harmonic transition-state theory on RPBE//rev-vdW-DF2 predicts that the surface reaction RhCl(PF₃)₂* + B* ⟶ Rh(PF₃)₂* + BCl* on the Rh(211) slab (remark: a bond is so stretched that an adsorbate may be little more than its pieces; the barrier may be far too high, as the path may not begin at the reactant's lowest pose; the path may not begin at the reactant's pose) has a log10 of the forward rate constant in s⁻¹ (200 °C, per site at unit coverages) of -2.7, a log10 of the forward rate constant in s⁻¹ (300 °C, per site at unit coverages) of -0.1 and a log10 of the forward rate constant in s⁻¹ (400 °C, per site at unit coverages) of 1.7. harmonic transition-state theory on RPBE//rev-vdW-DF2 gives the dissociation of adsorbed MoO(OH)I₂ into adsorbed MoO₂I₂ and H on Mo(110) a log10 of the forward rate constant in s⁻¹ (200 °C) of 8.6, a log10 of the forward rate constant in s⁻¹ (300 °C) of 9.3, a log10 of the forward rate constant in s⁻¹ (400 °C) of 9.8 and a log10 of the backward rate constant in s⁻¹ (300 °C, per site at unit coverages) of -0.4. harmonic transition-state theory on RPBE//rev-vdW-DF2 gives the reaction RuO(C2H4)F3* → RuOF3* + C2H4* on Ru(0001) (remark: only an estimate, as no saddle converged; further bonds break past the saddle) a log10 of the forward rate constant in s⁻¹ (200 °C) of 8.6, a log10 of the forward rate constant in s⁻¹ (300 °C) of 9.4, a log10 of the forward rate constant in s⁻¹ (400 °C) of 10.0 and a log10 of the backward rate constant in s⁻¹ (300 °C, per site at unit coverages) of 3.7. harmonic transition-state theory on r²SCAN+rVV10//rev-vdW-DF2 predicts that the step in which adsorbed TiBr₄ and adsorbed H react to give adsorbed TiBr₃ and adsorbed HBr on N/Ti-terminated TiN(100) (remark: the same calculation in rev-vdW-DF2 missed its lab check on barriers; freeing the products takes more than this barrier; only an estimate, as no saddle converged; a reactant or product has no intact minimum) has a log10 of the forward rate constant in s⁻¹ (200 °C, per site at unit coverages) of -8.5, a log10 of the forward rate constant in s⁻¹ (300 °C, per site at unit coverages) of -4.6 and a log10 of the forward rate constant in s⁻¹ (400 °C, per site at unit coverages) of -1.8. harmonic transition-state theory on r²SCAN+rVV10//rev-vdW-DF2 gives N(CH₃)₃ transfer from adsorbed AlH₃(N(CH₃)₃) to the W(110) surface (leaving adsorbed AlH₃) (remark: the same calculation in rev-vdW-DF2 missed its lab check on barriers; the barrier may be too low, as DFT didn't follow the whole path; it probably has a faster way to split) a log10 of the forward rate constant in s⁻¹ (200 °C) of -2.6, a log10 of the forward rate constant in s⁻¹ (300 °C) of 0.2, a log10 of the forward rate constant in s⁻¹ (400 °C) of 2.1, a log10 of the backward rate constant in s⁻¹ (300 °C, per site at unit coverages) of 4.5 and a log10 of the reaction probability per collision from the gas (300 °C) of 0.0. harmonic transition-state theory on optB88-vdW//rev-vdW-DF2 gives the reaction Ta(NH)I2* → Ta(NH)I* + I* on N-terminated ε-TaN(10-11) (remark: the same calculation in rev-vdW-DF2 missed its lab check on barriers) a log10 of the forward rate constant in s⁻¹ (200 °C) of 9.3, a log10 of the forward rate constant in s⁻¹ (300 °C) of 9.8, a log10 of the forward rate constant in s⁻¹ (400 °C) of 10.2 and a log10 of the backward rate constant in s⁻¹ (300 °C, per site at unit coverages) of 9.1. harmonic transition-state theory on RPBE//rev-vdW-DF2 predicts that the reaction MoCl* + H* → Mo* + HCl* on Si-terminated Mo3Si(110) has a log10 of the forward rate constant in s⁻¹ (200 °C, per site at unit coverages) of -5.2, a log10 of the forward rate constant in s⁻¹ (300 °C, per site at unit coverages) of -1.7, a log10 of the forward rate constant in s⁻¹ (400 °C, per site at unit coverages) of 0.8 and a log10 of the backward rate constant in s⁻¹ (300 °C, per site at unit coverages) of 13.1. harmonic transition-state theory on r²SCAN+rVV10//rev-vdW-DF2 gives isomerization of the cyclic adsorbate cyclo[CCCH(O)CHCHCH]* to ring-opened CHCHCHCCCHO* on Ir(211) (remark: the same calculation in rev-vdW-DF2 missed its lab check on barriers) a log10 of the forward rate constant in s⁻¹ (200 °C) of 4.7, a log10 of the forward rate constant in s⁻¹ (300 °C) of 6.2, a log10 of the forward rate constant in s⁻¹ (400 °C) of 7.3 and a log10 of the backward rate constant in s⁻¹ (300 °C) of 2.8. harmonic transition-state theory on optB88-vdW//rev-vdW-DF2 gives the reaction ScCp2Cl* → ScCpCl* + (Cp)* on Al/Sc-terminated Al3Sc(111) (remark: the same calculation in rev-vdW-DF2 missed its lab check on barriers; DFT didn't follow the whole path) a log10 of the forward rate constant in s⁻¹ (200 °C) of 10.1, a log10 of the forward rate constant in s⁻¹ (300 °C) of 10.5, a log10 of the forward rate constant in s⁻¹ (400 °C) of 10.8, a log10 of the backward rate constant in s⁻¹ (300 °C, per site at unit coverages) of 3.9 and a log10 of the reaction probability per collision from the gas (300 °C) of 0.0. harmonic transition-state theory on optB88-vdW//rev-vdW-DF2 gives the reaction TiCl4* + SiH3* → TiCl3* + SiH3Cl* on Si-terminated C49-TiSi2(021) (axes a < c < b) (remark: the same calculation in rev-vdW-DF2 missed its lab check on barriers; a lower minimum lies just before the saddle; DFT didn't follow the whole path) a log10 of the forward rate constant in s⁻¹ (200 °C, per site at unit coverages) of 2.9, a log10 of the forward rate constant in s⁻¹ (300 °C, per site at unit coverages) of 4.5 and a log10 of the forward rate constant in s⁻¹ (400 °C, per site at unit coverages) of 5.6.